Cl-terminated Ge(001)-(2×1) except at the reaction site, reaction GaCl3(g) → GaCl2* + Cl* (dissociative adsorption) at the two atoms of one dimer (bare Ge and bare Ge), in-plane supercell area 2.56 nm² by rev-vdW-DF2//r2SCAN+rVV10 (remark: r2SCAN+rVV10 missed its lab check on barriers; a higher saddle may lie on the way; a lower path may exist; the saddle covers only a later part of the step) => activation barrier (from the start of the path) 0.02 eV, transition-state energy (relative to the separated reactants) -1.28 eV, reverse barrier 0.09 eV
H-covered Si(001)-2×1 with rebonded SB steps, reaction SiHCl3(g) + H* → SiHCl2* + HCl(g) (exchange with a surface group; the two bonds swap partners) at a surface Si atom that is rebonded to a step, in-plane supercell area 4.73 nm² by r2SCAN+rVV10 (remark: not checked against measurements) => activation barrier (from the adsorbed state) 1.89 eV, transition-state energy (relative to the separated reactants) 1.56 eV, reverse barrier (from the adsorbed products) 1.22 eV, overall barrier (largest rise from any state to a later one, desorption included) 1.89 eV
dehydrated surface of amorphous SiO2 bearing strained, exposed Si centers and 1.4 free OH groups per square nanometer, reaction PH2(tBu) → PH(tBu)* + H* (opening one of the surface's Si-O bonds; PH2(tBu) = (tert-butyl)phosphine), in-plane cell area 1.45 nm² by r2SCAN+rVV10 (remark: this method missed its lab check on barriers; one patch of a glass that a learned potential made; the slab has a lower form) => activation barrier (from the adsorbed state) 1.28 eV, transition-state energy (relative to the separated reactants) 0.00 eV
Ru(0001) with 4.0 Cl per nm² on its terrace, etch step *RuO2 + *Cl → RuO2Cl(g) (the Ru is an adatom, and takes Cl from the terrace), 1.01 nm² cell by r2SCAN+rVV10 (remark: not checked against measurements; a higher saddle may lie on the way) => activation barrier 0.66 eV, reverse barrier (from the adsorbed products) 0.05 eV
Si0.5Ge0.5(100) fully covered by OH–Si–Ge–H dimers, with the adsorbates on alternating sides of the row, etch step (*Ge)2(*GeH)Si(OH) + HF(g) + HF(g) → (*Ge)2(*GeH)SiF + HF(g) + H2O(g) (HF replacing OH, with a second HF as the proton's relay), Si site with initial bond lengths Si-O 1.66 Å and Si-Ge 2.39, 2.39, 2.46 Å, breaking the 1.66 Å bond, 1.22 nm² cell by HSE06-D3(BJ)//r2SCAN+rVV10 (remark: r2SCAN+rVV10 missed its lab check on barriers; one random arrangement of the alloy) => activation barrier (from the adsorbed state) 0.93 eV, transition-state energy (relative to the separated reactants) -0.20 eV, reverse barrier (from the adsorbed products) 0.97 eV, overall barrier (largest rise from any state to a later one, desorption included) 0.93 eV
clean a-InGaZnO4, etch step *GaF2 + HF(g) → *GaF2-F + H (on 1 O) (HF splitting its H-F bond; once the site has reacted with 2 HF), 1.16 nm² slab cell by rev-vdW-DF2//r2SCAN+rVV10 (remark: not checked against measurements; a lower path may exist; a surface atom is also pulled from its site; one patch of a glass that a learned potential made) => activation barrier (from the adsorbed state) 0.56 eV, transition-state energy (relative to the separated reactants) 0.05 eV
β-Si3N4(0001) with 6.0 NH2 and 6.0 NH per nm², reaction N-H* + SiPh(OMe)3 → N-SiPh(OMe)2* + MeOH (first ligand exchange), 1.50 nm² cell by RPBE//r2SCAN+rVV10 (remark: r2SCAN+rVV10 missed its lab check on barriers; a higher saddle may lie on the way) => activation barrier (from the adsorbed state) 1.71 eV, transition-state energy (relative to the separated reactants) 2.01 eV, reverse barrier (from the adsorbed products) 1.35 eV, overall barrier (largest rise from any state to a later one, desorption included) 2.01 eV
bare TiN(100), reaction Ru(dmbd)(CO)3 → Ru(CO)3* + dmbd* (Ru(dmbd)(CO)3 = tricarbonyl(2,3-dimethylbutadiene)ruthenium) at a full inhibitor layer of butanethiol (bound by BuSH → C4H9S* + ½ H2; 5.6 per nm²), less one molecule per cell,, 1.78 nm² cell by optB88-vdW//r2SCAN+rVV10 (remark: not checked against measurements; from a constrained structure, not a true saddle; its electronic state is in doubt; the inhibitors move aside, over an unknown barrier; the reference layer relaxed to a lower form) => activation barrier (from the adsorbed state) 4.88 eV
bare Pt(111) surface, reaction HfCl4 → HfCl3* + Cl* (dissociative adsorption), in-plane supercell area 1.07 nm² by RPBE//r2SCAN+rVV10 (remark: r2SCAN+rVV10 missed its lab check on barriers; its electronic state is in doubt) => activation barrier (from the adsorbed state) 0.41 eV, transition-state energy (relative to the separated reactants) 0.51 eV, reverse barrier 0.20 eV, overall barrier (largest rise from any state to a later one) 0.51 eV
hydroxylated TiO2 (anatase) (001), 4.7 terminal OH/nm^2, reaction O-H* + Ti(OiPr)4 → O-Ti(OiPr)3* + iPrOH (first ligand exchange), in-plane supercell area 1.28 nm² by RPBE//r2SCAN+rVV10 (remark: r2SCAN+rVV10 missed its lab check on barriers; a barrierless path may exist; a lower path may exist) => activation barrier (from the adsorbed state) 0.38 eV, transition-state energy (relative to the separated reactants) 0.57 eV, reverse barrier (from the adsorbed products) 0.04 eV, overall barrier (largest rise from any state to a later one, desorption included) 0.57 eV
hybrid organosilica glass (SiCOH) with CH2 substituted for one in four bridging oxygens (simulation cell Si32C16O48H32), reaction Si-O + HCl → Si-Cl + H-O of one molecule with one Si-O bond, bond with the minimum transition-state energy among those sampled by r2SCAN+rVV10 (remark: barely checked against measurements; the glass is a bond-switching model; probably about 0.2 eV too low, to judge by coupled cluster on molecules; the attacked bond doesn't fully break) => activation barrier (from the molecule's lowest state beside the bond) 1.31 eV
bare monoclinic HfO2(-111), reaction MoF6 → MoF5* + F* (dissociative adsorption), 1.31 nm² cell by RPBE//r2SCAN+rVV10 (remark: r2SCAN+rVV10 missed its lab check on barriers; a higher saddle may lie on the way; a lower path may exist; the saddle covers only a later part of the step) => activation barrier (from the start of the path) 1.21 eV, transition-state energy (relative to the separated reactants) -1.38 eV, overall barrier (largest rise from any state to a later one) 1.30 eV